DFT results

Task: estimate the HSE06 result for spinel-type BeP2N4.
Answer: calculated band gap 5.1 eV

Q: What does r2SCAN give for the (221) surface of Zr3Al2O in P4132?
A: The surface energy is 1.8 J/m².